## heavily doped Si (Fd-3m) with C substituting for 1.85% of the host atoms (9.2×10²⁰ cm⁻³), periodic dopants in charge state q = 0, undoped lattice parameters from r2SCAN, w/o SOC
TASK on r²SCAN geometries results
remark: the same calculation in HSE06 missed its lab check; other states lie between the host-like edges
calculated energy gap change due to doping, between the band edges of host character: -0.021 eV